First-principles data

Task: estimate the MS-PBEl result for β-TiBr3 [P63/mcm, no. 193] (P = 1 GPa) (remark: doubtful: the k-mesh, or the interpolation on it, may be too coarse).
Answer: density of states within about 0.2 eV of the Fermi energy 0.508 states/eV per atom, degree of spin polarisation around E_F 46.17 % and maximum spin magnetic moment on a single atom 0.145 Bohr magnetons

Q: What does EAM (force field) give for Ru [Fmm2, no. 42]?
A: The energy relative to hcp is 120.7 meV per atom.

Task: estimate the r2SCAN result for ordered In0.4Ga0.4Al0.2As0.4P0.6 [Cm, no. 8].
Answer: calculated E_gap 1.44 eV

Task: estimate the HSE06 result for TaWNi [Ima2, no. 46].
Answer: density of states within about 0.4 eV of the Fermi energy 0.500 states/eV per atom, highest zone-center phonon frequency of the computed cell 370.4 cm^-1 and mixing energy relative to W2Ni and Ta2Ni in the I4/mcm structure -29.28 meV per atom